First-principles data

formula	symmetry	system	functional	remark	result
dizirconium silicide	I4/mcm, No. 140	-	PBE	-	electronic density of states near the Fermi level (within about 0.4 eV) 0.584 states/eV per atom
InSbTe3	P-1, No. 2	Sb_In^{×} defect, 30-atom supercell	PBE+D3(BJ)	-	electronic density of states near the Fermi level (within about 0.4 eV) 0.339 states/eV per atom
WSnSe4	P-6m2	Cr substituting for W, 1 in 4	rev-vdW-DF2	doubtful	electronic density of states near the Fermi level (within about 0.4 eV) 0.377 states/eV per atom
rutile VO2	P42/mnm	-	PBE	-	electronic density of states near the Fermi level (within about 0.4 eV) 0.544 states/eV per atom; spin polarization near the Fermi level 85.25 %; maximum site-projected spin moment 0.839 Bohr magnetons
Nb2W3C2N3	P3m1, No. 156	-	PBEsol	-	electronic density of states near the Fermi level (within about 0.4 eV) 0.287 states/eV per atom
WPt6Al6	Cm, No. 8	-	PBE	-	electronic density of states near the Fermi level (within about 0.4 eV) 0.401 states/eV per atom
HfNbN2	P-6m2, No. 187	C_N defect, 1/18 substitution	PBEsol	-	electronic density of states near the Fermi level (within about 0.4 eV) 0.353 states/eV per atom
Mg4Ag5Cd	P4/mmm, No. 123	-	MS2	-	electronic density of states near the Fermi level (within about 0.4 eV) 0.272 states/eV per atom
HfTiSi4	P-1, No. 2	V_Si^{×} defect (next to 2 Hf, 2 Si and 4 Ti), 36-atom supercell	r2SCAN	-	electronic density of states near the Fermi level (within about 0.4 eV) 0.248 states/eV per atom
TaNbS4	-	2D sheet	r2SCAN	doubtful	electronic density of states near the Fermi level (within about 0.4 eV) 0.585 states/eV per atom
Hf5Al2C3	R-3m, No. 166	S_C defect (site 2 of 2), 1/9 substitution	PBE	-	electronic density of states near the Fermi level (within about 0.4 eV) 0.319 states/eV per atom
LiAg	P3m1, No. 156	V_Ag^{×} defect (site 2 of 2), 36-atom supercell	PBE	-	electronic density of states near the Fermi level (within about 0.4 eV) 0.345 states/eV per atom
Pt2GeSi	Pmc21, No. 26	Si_Pt^{×} defect (next to 2 Ge, 4 Pt and 4 Si), 32-atom supercell	LDA	-	electronic density of states near the Fermi level (within about 0.4 eV) 0.291 states/eV per atom
hafnium diboride	Cmmm, No. 65	-	revTPSS	-	electronic density of states near the Fermi level (within about 0.4 eV) 0.092 states/eV per atom
CsAg4Se3	P4/mmm, No. 123	-	vdW-DF-C09	-	electronic density of states near the Fermi level (within about 0.4 eV) 0.383 states/eV per atom
TaNbN	Cm, No. 8	-	r2SCAN	doubtful: the average over energy may be far from the value at the Fermi level itself, and can even change the other way	electronic density of states near the Fermi level (within about 0.4 eV) 0.356 states/eV per atom
SrCu2Sb2	P4/nmm, No. 129	Au_Cu defect (5-fold site), with 25% gold	LDA	-	electronic density of states near the Fermi level (within about 0.4 eV) 0.273 states/eV per atom
LuPd3	Pm-3m, No. 221	-	LDA	doubtful	electronic density of states near the Fermi level (within about 0.4 eV) 0.529 states/eV per atom
W4Co4B2AsP	Pm, No. 6	-	PBEsol	-	electronic density of states near the Fermi level (within about 0.4 eV) 0.634 states/eV per atom; mixing enthalpy with respect to Pmn21 W2Co2BP and Pmn21 W2Co2BAs 2.922 meV per atom
SiSn	Ama2	neutral Sn vacancy (next to 2 Si and 2 Sn), 48-atom cell	r2SCAN	-	electronic density of states near the Fermi level (within about 0.4 eV) 0.358 states/eV per atom
In2PSb	R3m, No. 160	Si_P defect, with 25% silicon	LDA	-	electronic density of states near the Fermi level (within about 0.4 eV) 0.188 states/eV per atom
Ta2Hf2CN3	P-6m2	-	LDA	-	electronic density of states near the Fermi level (within about 0.4 eV) 0.299 states/eV per atom
Hf2SSe2Te	P3m1	Cl substituting for S, under +1.2% of biaxial strain in the (0001) plane (on the ordered crystal's own axes), 1 in 4	rSCAN	doubtful	electronic density of states near the Fermi level (within about 0.4 eV) 0.237 states/eV per atom
NbWSSe3	P3m1, No. 156	-	PBE+D3(BJ)	-	electronic density of states near the Fermi level (within about 0.4 eV) 0.390 states/eV per atom